DFT results

hexagonal RhPtZn4Si2 (P-6m2) by r2SCAN meta-GGA => principal EFG component Vzz at the Pt site 14.0 ×10²¹ V/m², ηQ(Pt) 0.00